Calculated properties

crystal; symmetry; system; method; remark; result
4H-SiC; P63mc; C on Si's site next to a vacancy of Si, 4H polytype, charge -1, spin 3/2, on the hexagonal site of Si and the quasi-cubic site of Si, about Cs symmetry, nucleus: Si with 4 C at 1.84 to 1.93 Å, 3.52 Å from the atom with the most spin, mean of 2 alike; HSE; -; "Voronoi spin population of the atom 0.012 electrons; l = 0 projected spin population in the atom's PAW sphere -0.003 electrons; PAW-sphere p spin population of the atom -0.005 electrons; d-orbital spin population in the atom's PAW sphere 0.010 electrons"
c-Si; -; V_Si-In_Si complex, charge -1, spin 1, about D3d symmetry, nucleus: In with 6 Si at 2.83 to 2.85 Å, part of the defect, 2.83 Å from the atom with the most spin; DD-PBE0 on HSE06 geometries; -; Voronoi spin population of the atom 0.003 electrons
alpha-quartz SiO₂; P3₂21; point defect Os_Si, charge +1, spin 1/2, about C2 symmetry, nucleus: Os with 4 O at 1.80 to 1.83 Å, part of the defect and with the most spin; r2SCAN on HSE06 geometries; -; Voronoi spin population of the atom 0.612 electrons
monoclinic HfO2; P21/c; vacancy of Hf next to a vacancy of O, charge -1, spin 1/2, on the O site with 3 Hf at a mean 2.08 Å, about C1 symmetry, nucleus: Hf with 7 O at 2.05 to 2.23 Å, 2.19 Å from the atom with the most spin; PBEsol on HSE06 geometries; this charge is never the stable one; Voronoi spin population of the atom -0.011 electrons
zinc-blende Si₀.₅Ge₀.₅; -; point defect Cᵢ, an ordered alloy, charge +1, spin 1/2, about C2v symmetry, nucleus: Si with 4 Ge at 2.39 to 2.40 Å, 9.17 Å from the atom with the most spin, mean of 4 alike; HSE; sensitive to the k-mesh; "Voronoi spin population of the atom 0.003 electrons; PAW-sphere p spin population of the atom 0.001 electrons"
zinc-blende InP; F-43m; V_P-V_In complex, charge -1, spin 1/2, about C3v symmetry, nucleus: P with 4 In at 2.53 to 2.61 Å, 2.53 Å from the atom with the most spin, mean of 6 alike; DD-PBE0 on HSE06 geometries; this charge is never the stable one; Voronoi spin population of the atom 0.019 electrons
beta-Si₃N₄; P6₃/m; point defect As_N, charge -3, spin 1/2, on the N site with 3 Si at a mean 1.74 Å, about C1 symmetry, nucleus: Si with 4 N at 1.75 to 1.79 Å, 2.63 Å from the atom with the most spin; r2SCAN on HSE06 geometries; this charge is never the stable one; Voronoi spin population of the atom 0.033 electrons
diamond (C); -; V_C-As_C complex, charge 0, spin 1/2, about C2h symmetry, nucleus: C with 4 C at 1.52 to 1.56 Å, 1.52 Å from the atom with the most spin, mean of 4 alike; r2SCAN on HSE06 geometries; -; Voronoi spin population of the atom 0.008 electrons